Calculated properties

DFT-r2SCAN run on GaHg2CsSe4, slab model of the (001) surface, thickness ≈ 9 Å, indices referred to the ordered cell finished: IP = 5.77 eV
BEEF-vdW run on Ba2Pt3 (Cmce), (110) surface, 4.9 Å film finished: IP = 3.33 eV
HISS run on Mn2La2CGe2 (C2/m, #12) finished: computed energy band gap = 0.00 eV
r²SCAN+D3(BJ) run on Hf4CuZn3 (P4/mmm) finished: formation energy per atom = -0.19 eV per atom
DFT-HSE06 run on In6GaSn2 (C2/m), neutral Ga-on-Sn antisite, 27-atom cell, from the pure elements (remark: doubtful: it includes the strain energy of another functional's geometry) finished: defect formation enthalpy ΔHf = 0.03 eV
DFT-r2SCAN run on AlCu2Ni (100) (I4/mmm, #139), film 7.0 angstroms in thickness finished: vacuum work function = 4.53 eV
DFT-r2SCAN run on AlLaBi2O6 (R3, #146) finished: BiAlO3–BiLaO3 mixing energy (R3c endmembers as reference) = 118.4 meV per atom
DFT-HSE06 run on SrGeV2O8 (100) (C2/m, #12), film 4.2 angstroms in thickness finished: computed energy band gap = 2.31 eV
HSE06+D3 run on Li2H6PtO6 (P-3, #147), two-dimensional structure, number of layers: 2 finished: out-of-plane distance between the outermost atoms = 8.164 Å, average interlayer distance d = 4.519 Å
r²SCAN+D3(BJ) run on Sn3GeSSe7 (Cm), Te substituting for Se (site 6 of 7), 1 in 21 finished: ΔE_sub = 0.61 eV
DFT-r2SCAN run on ZrSSe (P3m1, #156), Cl atom occupying a Se lattice site (ClSe) (site 5 of 5), on 1 of 15 sublattice sites (remark: doubtful: the moment doesn't fit the electron count, so bands are partly filled on this k-mesh) finished: total magnetic moment per cell = 0.609 μ_B, largest single-site spin moment (m_max) = 0.104 μ_B
MS-B86bl run on LiLaCd4 (Pmma, #51) (remark: doubtful: it includes the strain energy of another functional's geometry) finished: formation energy per atom = -0.27 eV per atom
PET-MAD-S 1.6 (machine-learned potential) run on InAg2MgBa (I-4m2, #119) finished: G_VRH = 13.35 GPa, polycrystalline Young's modulus (Hill) = 36.56 GPa, stiffness matrix element C11 = 60.69 GPa, stiffness matrix element C12 = 35.83 GPa, stiffness matrix element C13 = 42.74 GPa, stiffness matrix element C33 = 57.12 GPa
DFT-HSE06 run on Au5Pt5Ba2 (Pmmm, #47), Ag atom occupying an Au lattice site (AgAu) (6-fold site), on 1 of 10 sublattice sites finished: density of states within about 0.4 eV of the Fermi energy = 0.299 states/eV per atom
DFT (LDA) run on HgCd2Mg2Te5 (Cm, #8), P atom occupying a Te lattice site (PTe) (next to 2 Hg and 2 Mg), on 1 of 15 sublattice sites finished: computed max. energy gap near EF = 0.977 eV, computed electronic gap between occupied and empty levels = 0.000 eV
HSE06+D3 run on ZrSe2Br2 (P-1, #2), two-dimensional structure, number of layers: 2 finished: mean nearest-neighbour distance = 2.558 Å, out-of-plane distance between the outermost atoms = 11.08 Å, average interlayer distance d = 6.830 Å
BEEF-vdW run on SiSn (Fmmm), neutral H interstitial, 32-atom cell finished: density of states within about 0.4 eV of the Fermi energy = 0.184 states/eV per atom
DFT-r2SCAN run on Ga4Al4AsSb7 (P1), neutral As-on-Ga antisite (site 1 of 4), 32-atom cell, from the pure elements finished: defect formation enthalpy ΔHf = 1.66 eV
BEEF-vdW run on Zn2Pd6B (111) (Fm-3m, #225), film 9.1 angstroms in thickness finished: vacuum work function = 4.93 eV
DFT-PBEsol run on CrMo3 (P4/mmm, #123), W atom occupying a Mo lattice site (WMo) (14-fold site), on 1 of 24 sublattice sites finished: density of states within about 0.4 eV of the Fermi energy = 0.743 states/eV per atom
DFT-HSE06 run on Y4LaP5 (001) (Immm, #71), film 10.0 angstroms in thickness finished: density of states within about 0.2 eV of the Fermi energy = 0.126 states/eV per atom
TASK run on RhTi2 (I4/mmm, #139), Nb atom occupying a Ti lattice site (NbTi), 10% Nb doping finished: density of states within about 0.4 eV of the Fermi energy = 0.521 states/eV per atom
DFT-PBEsol run on AlIrMo, slab model of the (001) surface, thickness ≈ 11 Å, indexed as {10-10} in the underlying hexagonal cell finished: vacuum work function = 5.04 eV
DFT-HSE06 run on Rh2LaP2 (I4/mmm, #139), neutral P-on-Rh antisite (PRh) (4-fold site), 30-atom simulation cell finished: density of states within about 0.4 eV of the Fermi energy = 0.285 states/eV per atom